Q: What does DFT (LDA) give for Zn$_{0.67}$Mg$_{0.33}$O in the flat-layer P6_3/mmc-type hexagonal structure (planarity imposed), cation sites 8.33% occupied by Ga and 4.17% vacant for charge neutrality (stress-free, one quasi-random Zn26Mg16Ga4O48 cell) (remark: not checked against measurements)?
A: The energy relative to the wurtzite phase is 8.5 meV per formula unit.

Task: estimate the binary-encounter-Bethe (BEB) theory on Hartree-Fock orbitals with an ωB97M-V threshold result for gaseous AlMe2(NEtMe) (name: (ethylmethylamido)dimethylaluminium) (remark: this method missed its lab check).
Answer: peak total electron-impact ionization cross section 19.4 Å²

Task: estimate the DD-PBE0 on HSE06 geometries result for a H$_\text{i}$-Zr$_\text{Al}$ pair in w-aluminum nitride (charge +1, spin 1/2, about Cs symmetry, nucleus: Zr with 5 N at 2.04 to 2.90 Å and 1 H at 2.09 Å, part of the defect, 2.09 Å from the atom with the most spin) (remark: this charge is never the stable one; the isotropic part lacks core polarization).
Answer: axial ⁹¹Zr hyperfine coupling b (A∥ = a + 2b) -13.4 MHz

Task: estimate the r2SCAN+rVV10 on rescaled rev-vdW-DF2 geometries result for outward diffusion of H at the Si/Ti-terminated TiSi(210) surface (axes b < c < a, the most weakly bound atom of an adsorbed layer of 10.3 H atoms/nm² (10 per cell), with the others left on the surface, from its most stable site up to 2.15 Å deep to that on the surface) (remark: not checked against measurements; the saddle leads to a state with another adatom moved).
Answer: overall barrier (without zero-point energy) 0.65 eV

Q: What does DFT (r2SCAN) give for an ordered alloy formed by replacing 1 out of every 16 Mo atoms with Cr in molybdenum (Mo) (Im$\bar{3}$m, #229) (neutral Mo15Cr cell of symmetry Pm-3m, in tension along [100], other stresses relaxed) (remark: run without spin, though a magnetic state lies lower at the highest stress)?
A: The true tensile stress (at 12.5% tensile strain) is 30.4 GPa, the true tensile stress (at 13.8% tensile strain) is 29.9 GPa and the true tensile stress (at 15% tensile strain) is 28.7 GPa.

Q: What does DFT (r2SCAN) give for Ge at the Σ9 symmetric tilt grain boundary with [1$\bar{1}$0] tilt axis and (114) habit plane in fcc Rh (substituting for Rh 0.7 Å from the boundary plane, one solute atom per 1.23 nm²) (remark: this method missed its lab check)?
A: The segregation energy from a substitutional site in bulk Rh (negative if bound) is -0.36 eV.

Q: What does ωB97M-V//ωB97X-D3(BJ) give for gaseous V(NtBu)H3 (name: (tert-butylimido)trihydridovanadium) (remark: not checked against measurements; unsure, as CCSD(T) disagrees; spin-contaminated; lacks the spin-orbit correction)?
A: The adiabatic ionization energy (the cation is rearranged) is 6.17 eV.

Task: estimate the ωB97M-V/SMD//B3LYP-D4 result for the Ge(GeH$_3$)$_3$-GeH$_3$/H2O etch reaction (germanium cluster model, Ge-Ge bond breaking, NH$_3$-assisted, aqueous) (3 further explicit waters, etchant at 1 mol/L, direct path with no adduct) (remark: this method missed its lab check).
Answer: electronic energy of the reactant complex relative to the separated reactants -33.9 kJ/mol, electronic energy of the first transition state relative to the separated reactants (Ge-O forms, Ge-Ge breaks and 2 H transfers) 75.4 kJ/mol, electronic energy of the intermediate relative to the separated reactants (with the bond broken and a new group on the center) 69.6 kJ/mol, electronic energy of the second transition state relative to the separated reactants (H transfer) 107.9 kJ/mol and electronic energy of the product complex relative to the separated reactants 4.6 kJ/mol

Task: estimate the transition-state theory on RPBE result for an individual Ga atom on the (100) surface of Ni (remark: the same calculation in r2SCAN+rVV10 missed its lab check on barriers; the prefactor is assumed, and may be tenfold off).
Answer: rate per path of exchange with a surface atom (25 °C) 0.00025 s⁻¹, rate per path of exchange with a surface atom (100 °C) 0.47 s⁻¹, rate per path of exchange with a surface atom (250 °C) 2500 s⁻¹ and rate per path of exchange with a surface atom (400 °C) 290000 s⁻¹

Q: What does LC-ωPBE-D3(BJ)/SMD//B3LYP-D4 give for hydrolysis of the Si–N bond in the silicon nitride cluster model SiF$_3$-NHSiH$_3$ by water in aqueous solution (2 further explicit waters, in pure water, an alternative to the lowest path found, associative path) (remark: this method missed its lab check; rough, as a constrained structure stands in for a saddle; ωB97M-V's Si-N barriers are far below those from measured etch rates)?
A: The Gibbs energy barrier at 25 °C (largest rise from the reactants or any minimum reached first) is 40.8 kJ/mol.

Task: estimate the r2SCAN+rVV10 result for Sc-substituted rutile TiO$_2$ (8-f.u. supercell, 2 Sc_Ti, 1 oxygen vacancy) (lowest arrangement found, (110) film clamped to the lattice of RuO2, space group Imm2, the ideal rutile cell's axes a ≤ b) (remark: not checked against measurements; for one orientation of the dopants; the film keeps a shear from its dopants' order; undoped rutile TiO2 comes out much too soft; includes local shifts around the defects).
Answer: ionic polarization from formal charges 12.0 μC/cm²

Q: What does hybrid DFT (HSE06) give for a Vac$_\text{Si}$-P$_\text{Si}$ pair in zircon-type ZrSiO$_4$ (charge 0, spin 1/2, about Cs symmetry, nucleus: O with 1 O at 1.30 Å and 2 Zr at 2.15 to 2.85 Å, with the most spin, mean of 2 alike)?
A: The net p spin on the atom (in its PAW sphere) is 0.412 electrons.

Task: estimate the PBEsol on HSE06 geometries result for a H$_\text{i}$-Si$_\text{Ge}$ pair in α-germanium (at the measured lattice, charge 0, spin 1/2, about C3v symmetry, nucleus: Ge with 4 Ge at 2.43 to 2.45 Å, 6.65 Å from the atom with the most spin, mean of 3 alike) (remark: this charge is never the stable one; probably depends on the cell's size; the isotropic part lacks core polarization).
Answer: isotropic ⁷³Ge hyperfine coupling a -10.2 MHz and axial ⁷³Ge hyperfine coupling b (A∥ = a + 2b) 0.08 MHz

Q: What does DFT (LDA) give for α-In$_2$Se$_3$-type Al$_2$S$_2$Se QL, atomic order S-Al-Se-Al-S (bottom first) (in a form with sixfold metals and the middle anion centred (AbCaB), on the polar form's lattice) (remark: not checked against measurements)?
A: The energy relative to the polar form is -51.28 meV per 5-atom cell.

Q: What does r2SCAN+rVV10 give for the etch step (*N)2(*NH)Ti(NH2) + HCl(g) → (*N)2(*NH)TiCl + NH3(g) (HCl replacing NH2; Ti in place of the reacting Si atom) on β-Si3N4(0001) with 6.0 NH2 and 6.0 NH per nm² (1.50 nm² cell) (remark: the saddle covers only a later part of the step)?
A: The zero-point correction to the activation barrier (from the start of the path) is -0.04 eV and the zero-point correction to the transition-state energy (relative to the separated reactants) is 0.20 eV.

Task: estimate the DFT (r2SCAN) result for sphalerite-type GaN with Be and Si occupying 16.7% and 16.7% of the cation sublattice, respectively (stress-free, one quasi-random Ga32Be8Si8N48 cell) (remark: not checked against measurements).
Answer: energy relative to the wurtzite phase -15.9 meV per formula unit